Within WC, AgAuIn2 in No. 38 (fixed AgZnIn2 cell) is found to have a mean density of states in a window of roughly ±0.2 eV centred on EF of 0.348 states/eV per atom. Within LDA, AlNi2 in No. 139 is found to have a mean density of states in a window of roughly ±0.2 eV centred on EF of 0.642 states/eV per atom and a mean Fermi velocity ⟨vF⟩ of 3.840 10⁵ m/s. Fe2MnSi in No. 225 (uniaxial ε_[001] = +1.5%, ε⊥ = 0) was studied in LDA, where its mean density of states in a window of roughly ±0.2 eV centred on EF equals 1.025 states/eV per atom, its mean Fermi velocity ⟨vF⟩ equals 1.303 10⁵ m/s, its spin polarization around the Fermi energy equals 95.59 % and its largest on-site spin moment equals 2.296 μB. Within AM05, Cu2NiSn2 in No. 187 is found to have a mean density of states in a window of roughly ±0.2 eV centred on EF of 0.251 states/eV per atom. Within HSE06, GaIr2Sc in No. 225 (biaxially strained by +2% in the (110) plane, cell otherwise fixed) is found to have a mean density of states in a window of roughly ±0.2 eV centred on EF of 0.074 states/eV per atom, an elastic strain energy of 17.89 meV per atom and a mean in-plane stress (negative in compression) of 9.144 GPa. ordered Ta2Ga0.5Al0.5C in No. 187 was studied in HSE06, where its mean density of states in a window of roughly ±0.2 eV centred on EF equals 0.291 states/eV per atom. Within r2SCAN, AlCa3O in No. 221 (-1% uniaxial deformation along [110]) is found to have a mean density of states in a window of roughly ±0.2 eV centred on EF of 0.635 states/eV per atom. Within HSE12, MnCoAl in P4/nmm (remark: doubtful: it relaxed to a cell whose proportions differ from the given one's by over 8%) is found to have a mean density of states in a window of roughly ±0.2 eV centred on EF of 0.278 states/eV per atom, a spin polarization around the Fermi energy of -28.51 % and a largest on-site spin moment of 4.339 μB.